DFT results

r2SCAN run on UH₂Te [Pmmn, No. 59] finished: average Bader charge of U = 1.88 e, average Bader charge of H = -0.55 e, average Bader charge of Te = -0.79 e